tantalum vanadium oxide (TaVO5) [Pmn21]
functional: PBE
computed Eg: 1.63 eV

strontium lanthanum hafnium oxide (SrLa2HfO6) [P21/c]
functional: LDA
computed lowest direct bandgap: 4.514 eV

bismuth scandium oxide (BiSc3O6) [R3]
functional: PBEsol
computed Eg: 3.02 eV

PbSnSe2 [R-3m]
functional: CHGNet 0.3.0 (machine-learned potential)
lowest Γ-point phonon frequency excluding acoustic modes (imaginary reported as negative): 36.94 cm-1

nickel indium tin oxide (NiIn2SnO6) [P-6m2]
functional: r2SCAN
computed Eg: 0.00 eV

AlAs2Ga2Sb [P3m1], (10-10) in-plane biaxial strain of +3%
functional: PBEsol
volume per atom: 25.7 A^3/atom

hafnium titanium vanadium oxide (HfTi2VO8) [Pmmm], uniaxially strained by -3% along [001]
functional: PBEsol
total magnetic moment per atom: 0.08 μ_B/atom

ordered Sc0.5In0.5N [P4/mmm]
functional: SevenNet-0 (machine-learned potential)
E_f: -0.85 eV per atom

L12 AgPt3 [Pm-3m]
functional: PBE
E_f: 0.03 eV per atom

lead tin niobium oxide (Pb2SnNbO6) [P4/mmm]
functional: MACE-MPA-0 (machine-learned potential)
E_f: -1.80 eV per atom

Bi2Sb4SeTe8 [Cm], +4.5% biaxial strain in the (100) plane
functional: PBE+D3(BJ)
remark: doubtful: the gap is so narrow that the bands may be crossed or inverted
computed lowest direct bandgap: 0.136 eV

sodium sulfide (NaS) [P63/mmc]
functional: PBE
E_f: -0.25 eV per atom
experimental value: Na2S2 (P-62m): formation enthalpy = -94.9 kcal/mol (298 K)

CSiTaW [R3m]
functional: PBE
cell parameter a: 3.106 Å
unit-cell edge length c: 19.64 Å
ρ: 12.29 g/cm^3
mean NN distance: 2.280 Å
shortest C–neighbor distance in the first coordination shell: 2.113 Å
distance from carbon to the furthest atom in its first coordination sphere: 2.177 Å

intermetallic CoCuAl2 [P4/mmm]
functional: PBE
E_f: -0.41 eV per atom

ZnHg5S6 [Pm]
functional: PBE
ρ: 6.803 g/cm^3
mean NN distance: 2.512 Å
cell parameter a: 7.228 Å
lattice parameter b: 4.159 Å
unit-cell edge length c: 10.24 Å
β (conventional cell): 90.24 degrees

ordered Ba0.5Ca0.5TiO3 [P4/mmm], (110) in-plane biaxial strain of +2.4%
functional: LDA
strain along the (110) plane normal: -1.493 %

ordered Sn0.25Si0.75 [R3m], (0001) in-plane biaxial strain of -1.5%
functional: PET-OMAD-S (machine-learned potential)
volume per atom: 22.8 A^3/atom

titanium tantalum niobium carbide (TiTa3NbC5) [Imm2], uniaxially strained by +0.75% along [001]
functional: PBE
volume per atom: 11.1 A^3/atom

CHfN2Zr2 [P3m1]
functional: r2SCAN
cell parameter a: 3.258 Å
unit-cell edge length c: 7.975 Å
ρ: 9.084 g/cm^3
mean NN distance: 2.286 Å

bismuth selenide (Bi2Se3), nanosheet
functional: PBE
mean NN distance: 2.795 Å
thickness d from the bottommost to the topmost atom: 6.136 Å
cell parameter a: 4.171 Å
lattice parameter b: 10.51 Å
d_avg (Bi site to first-shell neighbours): 2.925 Å

intermetallic TiNbRu4Al2 [Pmm2]
functional: PBEsol
volume per atom: 14.4 A^3/atom

ordered InP0.4As0.6 [Imm2]
functional: GFN1-xTB (tight binding)
bulk modulus: 58 GPa

zinc-blende CSn
functional: PBEsol
Voigt-Reuss-Hill Poisson ratio ν_VRH: 0.232
Vickers hardness HV from an empirical formula: 13.26 GPa
polycrystalline P-wave velocity: 6.078 km s⁻¹
shear sound speed (polycrystalline): 3.592 km s⁻¹
θD from elastic constants: 470.7 K

P-AuBr, uniaxially strained by -1.5% along [100]
functional: PBE+D3(BJ)
elastic strain energy: 0.288 meV per atom
uniaxial tensile stress (negative in compression): -0.254 GPa